At the HSE06 ΔSCF on r2SCAN+rVV10 geometries level, a surface Hf atom (bonded to 6 O, and to O of the adsorbate; 1.0 Å below the adsorbate-free surface's top heavy atom) beside reacted Si(OEt)4 (split into C6H15O3Si (on Hf and O) and C2H5O (on Hf)) on bare (001) surface of monoclinic HfO$_2$ (adsorbed at a surface density of 0.95 × 10¹⁴ per cm²) (remark: its lab check passed, but had no case like this; the surface is metastable, as it has a lower form; its calibration, in a metal, may not carry over; other products may be lower; less sure for a transition metal in a compound) shows a core-level Hf 4f7/2 binding energy (from the vacuum level of the adsorbate-free surface, calibrated to one measured line) of 21.94 eV.
According to PBEsol ΔSCF on r2SCAN+rVV10 geometries, a Hf atom (in C7H12HfNO; bonded to O, N and 5 C, and to 3 O of the surface) of the adsorbed product of the step O-Hf(C5H5)(NMe2)2* + H2O → O-Hf(C5H5)(NMe2)(OH)* + HNMe2 (earlier: HfCp(NMe2)3 binds at O-H and loses NMe2 as HNMe2) on hydroxylated monoclinic ZrO$_2$(001) surface (7.5 bridging OH/nm²) (adsorbed at a surface density of 0.93 × 10¹⁴ per cm²) (remark: its lab check passed, but had no case like this; its calibration, in a metal, may not carry over; the product may have lower forms; less sure for a transition metal in a compound) has a core-level Hf 4f7/2 binding energy (from the vacuum level of the adsorbate-free surface, calibrated to one measured line) of 21.13 eV.
At the r2SCAN ΔSCF on r2SCAN+rVV10 geometries level, a Hf atom (in C4H12HfN2; bonded to 2 N, and to 3 O of the surface) of the adsorbed product of the step O-H* + O-Hf(NMe2)3* → (O)2Hf(NMe2)2* + HNMe2 (earlier: Hf(NMe2)4 binds at O-H and loses NMe2 as HNMe2) on amorphous Ta$_2$O$_5$ with 4.7 OH groups/nm² (adsorbed at a surface density of 0.79 × 10¹⁴ per cm²) (remark: its lab check passed, but had no case like this; one small patch, and a learned potential made the glass; the surface is metastable, as it has a lower form; its calibration, in a metal, may not carry over; the product may have lower forms; less sure for a transition metal in a compound) shows a core-level Hf 4f7/2 binding energy (from the vacuum level of the adsorbate-free surface, calibrated to one measured line) of 20.50 eV.
According to PBEsol ΔSCF on r2SCAN+rVV10 geometries, a Hf atom (in a molecule with no bond to the surface; bonded to 4 N) of intact adsorbed Hf(NEtMe)4 on (0001)-oriented α-Al$_2$O$_3$ with its surface hydroxylated to 15.3 bridging OH per nm² (adsorbed at a surface density of 0.73 × 10¹⁴ per cm²) (remark: its lab check passed, but had no case like this; its calibration, in a metal, may not carry over; less sure for a transition metal in a compound) has a core-level Hf 4f7/2 binding energy (from the vacuum level of the adsorbate-free surface, calibrated to one measured line) of 19.53 eV.